Task: estimate the r²SCAN ΔSCF result for Sc on Ga's site next to a vacancy of Ga in wurtzite GaN in P63mc (charge -3, atom: N with 2 Ga at 1.84 Å and 1 Sc at 1.93 Å, 1.9 Å from the defect) (remark: such values missed their lab check).
Answer: N 1s binding energy shift with respect to the pristine bulk -2.90 eV, initial-state N 1s binding-energy shift with respect to the pristine crystal -2.92 eV and final-state contribution to the N 1s core-level shift relative to the perfect crystal 0.02 eV

Task: estimate the PBEsol result for Cr interstitial migration in 4H-silicon carbide (path: the lowest for long-range travel within one plane, charge +1) (remark: a change of spin could lower the barrier; the supercell may bias an open shell's anisotropy; not checked against measurements).
Answer: strain derivative of the migration barrier for biaxial strain in the (001) plane (tensile positive) 20 meV/%, minimum strain derivative of the migration barrier over orientations, uniaxial stress along [100] (tensile strain positive) -71 meV/% and highest change in migration barrier per unit tensile strain over all orientations, uniaxial stress along [100] 57 meV/%

Q: What does r²SCAN+rVV10 give for a C atom (in C4H10AlO; bonded to H, O and 2 C) of the adsorbed product of the step O-H* + AlMe2(OiPr) → O-AlMe(OiPr)* + CH4 on anatase TiO2(001) hydroxylated to 4.7 terminal OH groups/nm² (coverage 0.78 × 10¹⁴ cm⁻²) (remark: the real surface's full reconstruction is left out; the product may have lower forms)?
A: The d(C–H) is 1.10 angstrom, the d(C–O) is 1.45 angstrom, the carbon–carbon bond length is 1.52 angstrom and the perpendicular height above the outermost heavy atom of the adsorbate-free substrate is 2.6 angstrom.

Task: estimate the rev-vdW-DF2 result for the band of the bend of GeH bonded to three Ge (2 modes per cell) beside the reacting site before the step SiH4(g) → SiH3* + H* (at two bonded surface atoms (bare Ge and bare Ge)) on otherwise H-terminated Ge(110) (A_cell = 1.4 nm²) (remark: not checked against measurements).
Answer: IR intensity per cell with the field normal to the surface 1.6 km/mol

Task: estimate the HSE06 on r²SCAN geometries result for an H on metal at interstitial H (charge -1) in a-InGaZnO (In:Ga:Zn = 10:1:1) (remark: such values missed their lab check, which had only other elements; a learned potential made the glass; some sites aren't minima in HSE06; some sites include a lasting rearrangement of the glass; most sites probably have a lower form).
Answer: size of the quadrupole coupling C_Q of ²H, mean over the 3 sites where it's bonded to 1 In and 1 Zn 0.051 MHz

Q: What does HSE06 give for C on N's site next to a vacancy of B in h-BN in P63/mmc (at the measured lattice, charge -1, spin 1/2, about C1 symmetry, nucleus: N with 3 B at 1.42 to 1.63 Å, part of the defect, 2.82 Å from the atom with the most spin) (remark: a lower, rearranged state exists)?
A: The ¹⁴N A-tensor eigenvalue of smallest magnitude is -0.10 MHz, the nitrogen-14 hyperfine interaction tensor eigenvalue with the middle absolute value is -0.16 MHz, the A(¹⁴N) principal value (largest in magnitude) is 0.72 MHz and the core spin-polarisation contribution to the ¹⁴N Fermi contact term is -0.13 MHz.

Task: estimate the r²SCAN+rVV10 result for a neutral Bi atom on P's site in clean (110) surface of InP (lateral cell area of 1.47 nm²) (remark: this method missed its lab check).
Answer: total-energy difference E_surface layer − E_6th layer -1.11 eV, E_seg (layer 6 → layer 2), negative if favorable -0.16 eV, segregation energy from the sixth atomic layer to the third atomic layer, negative if favourable -0.17 eV and segregation energy from layer 6 to layer 4, negative if favorable -0.03 eV

Q: What does LAK on r²SCAN geometries give for an O atom (bonded to 2 In and 2 Zn; 2.93 Å from the defect) at an O vacancy (charge 0; the missing O was bonded to 2 In and 1 Zn; nearest metals In at 1.8 Å, Zn at 2.0 Å, In at 2.1 Å, In at 3.5 Å and Ga at 3.5 Å) in a-InGaZnO (In:Ga:Zn = 4:2:3) (remark: such values missed their lab check; a learned potential made the glass)?
A: The ¹⁷O C_Q is -1.49 MHz.

Q: What does PBEsol with a finer k-mesh on r²SCAN+rVV10 geometries give for a shorted metal-ferroelectric-metal structure of Pca2_1 Hf0.5Zr0.5O2(001) with O-terminated RuO2(100) as top and bottom electrodes (8 cation planes thick, ordered alloy, rutile RuO2 strained to fit the film, abrupt single-domain model, polarization counted from cubic fluorite, with 1/2 O removed and 1/2 N added for each outermost cation at its top interface, at the top electrode) (remark: the same calculation in r2SCAN+rVV10 missed its lab check; an electrode reconstructed; sensitive to spin; includes any change in the interface's bonding)?
A: The ΔΦB for electrons (P away from electrode − P toward electrode) is 0.87 eV.

Q: What does HSE06 on r²SCAN geometries give for AlSb (F-43m) with Te on 3.12% of the Sb sites (5.4×10²⁰ cm⁻³) (periodic array of neutral dopants, at the undoped r2SCAN+rVV10 lattice, no spin-orbit coupling) (remark: this method missed its lab check; the sampled k-points may miss some valleys)?
A: The optical effective mass of the undoped host with the same number of electrons added in a jellium background is 0.402 m₀ and the unscreened Drude plasma energy with the dopants replaced by jellium at the same free-electron density is 1.35 eV.

Task: estimate the TASK result for a Si vacancy near the Si(001)/pseudomorphic Ge interface (site with 4 bonded Si neighbours, 7.5 Å into Si from interface 1) (remark: one site in one model; shallow levels aren't counted).
Answer: most stable charge state over the full Ge bandgap -2 e

Q: What does optB88-vdW//rev-vdW-DF2 give for SiH3CH3 adsorbed on Si-terminated C54-TiSi2(111) precovered with 17.6 Ti per nm² (1.36 nm² cell) (remark: the same calculation in rev-vdW-DF2 missed its lab check on clean surfaces; the program warned about an electronic state; an adsorbed state may be short-lived; it may split as it lands; it binds differently on the clean surface)?
A: The adsorption energy penalty vs. the clean surface (positive = weaker binding) is -1.69 eV.

Q: What does r²SCAN+rVV10 give for the band of the free O-H stretch of hydrogen-bonded OH2 bonded to Y (one mode per cell) at the reacting site before the step Y-O-H* + HfCl4 → Y-O-HfCl3* + HCl (earlier: YCp3 binds at O-H and loses Cp as CpH, then H2O replaces the grafted group's Cp with OH, releasing CpH (twice)) on α-cristobalite SiO2(101) surface with 4.9 single silanol groups per nm² (A_cell = 1.6 nm²) (remark: such values missed their lab check in r2SCAN+rVV10; one OH had gained or lost an atom beforehand, which the equation doesn't show; noisy force constants)?
A: The harm. freq. is 3804 1/cm and the harmonic vibrational frequency upon H-to-D isotopic substitution is 2771 1/cm.

Q: What does B3LYP-D4/C-PCM give for the TS1 structure on the aqueous-phase pathway for Ti–O scission of Ti(OH)3-OTi(OH)3 (a molecular model of TiO2) by the HF2⁻ anion (3 further explicit waters, etchant at 1 mol/L, a path on which the metal first binds the new group; at this point: Ti-F forms)?
A: The Ti-O bond distance (bond to the leaving group) is 1.781 angstrom, the modulus of the imaginary frequency ωi is 94 1/cm, the forming Ti–F bond distance is 2.703 angstrom and the ∠(forming bond, bond to LG) is 79 deg.

Q: What does r²SCAN+rVV10 give for a free-standing (111) slab of polar orthorhombic (Pca21) HfO2 with 6 cation layers (polar axis c, with 1 × (OH⁻ added on the positive face and H⁺ added on the negative face), doped with 1 Si for Hf per 45 Å² cell, dopants in the middle layers) (remark: not checked against measurements)?
A: The mean bond-vector displacement upon doping in cation plane 1, counted from the positive polarization face is 0.01 angstrom, the mean bond-vector displacement upon doping in cation plane 2, counted from the positive polarization face is 0.03 angstrom, the mean bond-vector displacement upon doping in cation plane 3, counted from the positive polarization face is 0.11 angstrom, the mean bond-vector displacement upon doping in cation plane 4, counted from the positive polarization face is 0.32 angstrom, the mean bond-vector displacement upon doping in cation plane 5, counted from the positive polarization face is 0.14 angstrom and the mean bond-vector displacement upon doping in cation plane 6, counted from the positive polarization face is 0.03 angstrom.

Task: estimate the r2SCAN result for interstitial hydrogen close to the interface of a HfO2/SiO2 bilayer on (001)-oriented Si0.75Ge0.25 biaxially strained to the Si lattice constant (1.4 Å into the amorphous SiO2 from interface 4, the lower (001) face of Si0.75Ge0.25 against SiO2, bonded to 1 Si at charge +1, bonded to 1 Si at charge -1) (remark: one site in one model; its rebonding leaves an atom further out short of a bond; the same calculation in HSE06 missed its lab check).
Answer: +1/0 CTL relative to the Si0.75Ge0.25 VBM 0.05 eV and 0/-1 CTL relative to the Si0.75Ge0.25 VBM 0.51 eV

Task: estimate the PBE0-D3(BJ)//ωB97X-D3(BJ) result for the reactant complex of the gas-phase ligand exchange Ru(CH3)Cp(CO)2 + Zn(C2H5)2 → Ru(C2H5)Cp(CO)2 + Zn(C2H5)(CH3) (spin singlet) (remark: not checked against measurements).
Answer: 298 K enthalpy referenced to the isolated reactants -15.9 kJ/mol

Q: What does r²SCAN on r²SCAN+rVV10 geometries give for a C atom (bonded to H and 2 C, and to 2 Mo of the surface; one of 3 alike) of intact adsorbed MgCp2 on clean Mo(110) surface (coverage 0.89 × 10¹⁴ cm⁻²) (remark: partly dissociated, with a bond stretched by over 18%)?
A: The Q_Bader of C (ground state) is -0.32 e, the net Bader charge of the core-ionized carbon atom, core-hole charge included is -1.17 e, the adsorbate's uptake of Bader electrons in response to core ionisation (overstates the charge transfer) is 0.86 and the range of initial-state C 1s core-level shifts among like atoms (max − min) is 0.14 eV.

Q: What does r²SCAN+rVV10 + harmonic transition-state theory on rescaled r²SCAN geometries and vibrations give for F migration by the interstitial mechanism in Ti2CN in I41/amd (at rest F takes a site of N and pushes that atom out, in the slowest direction, within the (001) plane) (remark: not checked against measurements; the lowest interstitial has a host atom off its site, which may take a high barrier to reach; in the undisturbed crystal it would dissolve less, bind to vacancies much more strongly and perhaps move faster; most of the impurity would be trapped at vacancies, so a measured diffusivity would be lower; reaching this path from the most stable site may cost more)?
A: The log₁₀ D (D in m²/s) at 100 °C is -36.0, the log₁₀ D (D in m²/s) at 400 °C is -23.4, the log₁₀ D (D in m²/s) at 800 °C is -17.5, the activation energy for diffusion from the Arrhenius slope at 400 °C is 2.10 eV and the log10 D0 (D0 in m²/s, T = 400 °C) is -7.6.

Task: estimate the r²SCAN+rVV10 result for the band of the Si-H stretch of SiH bonded to three Si (4 modes per cell) beside the reacting site before the step SiCl4(g) → SiCl3* + Cl* (at two bonded surface atoms (bare Si and bare Si)) on otherwise H-terminated Si(110) (A_cell = 1.3 nm²).
Answer: harmonic wavenumber of the lowest mode in the band 2134 1/cm and harmonic vibrational frequency of the band's highest mode 2157 1/cm

Task: estimate the r²SCAN+rVV10 result for one Ne atom on free-standing monolayer 1H-WS2 with a vacancy of one W and three of its S neighbours (cut from the upper face) (in its physisorption well on the way out below) (remark: the defect has reconstructed, with an atom moved to another site).
Answer: total magnetic moment 0.00 Bohr magnetons

Q: What does RPBE//r²SCAN+rVV10 give for the reaction O-H* + TiCl4 → O-TiCl3* + HCl (first ligand exchange) on amorphous HfO2 surface with 6.7 OH groups per square nanometer (lateral cell size 1.19 nm²) (remark: not checked against measurements; one patch of a glass that a learned potential made)?
A: The E_ads before reaction (negative = bound) is -0.27 eV, the overall reaction energy ΔE (isolated reactants → isolated products) is -0.17 eV and the E_rxn at the preferred site among those considered (non-interacting reactants to non-interacting products) is -0.28 eV.

Q: What does HSE06 on r²SCAN geometries give for a Zn atom (bonded to 4 O; 2.74 Å from the defect) at an O vacancy (charge +2; the missing O was bonded to 2 In and 2 Zn; nearest metals In at 2.4 Å, In at 2.7 Å, Zn at 2.7 Å, Zn at 2.7 Å and Zn at 2.7 Å) in non-crystalline In-Zn oxide of metal composition In:Zn = 1:1 (remark: such values missed their lab check; a learned potential made the glass)?
A: The ⁶⁷Zn quadrupole coupling C_Q (eQV_zz/h) is 25.1 MHz.

Q: What does r²SCAN with a full core hole give for an O atom (neighbours Ga at 1.85 Å (which has 4 O), Ga at 1.94 Å (4 O), In at 2.14 Å (5 O)) in amorphous In-Ga-Zn oxide (In:Ga:Zn = 1:4:1) (defect-free, quenched sample 6, 1 eV broadening, energy scale calibrated to ZnO's measured peak) (remark: such values missed their lab check; a learned potential made the glass)?
A: The O K-edge XANES onset energy at σ = 0.25 Mb is 532.55 eV, the centroid energy of the O K-edge absorption spectrum between 528 and 548 eV is 538.58 eV, the 1st peak energy in O K-XANES (of 3 peaks) is 534.5 eV, the absorption peak position E_peak at the O K edge (peak 2 of 3) is 537.0 eV and the O K-edge photoabsorption peak location (no. 3 of 3) is 542.3 eV.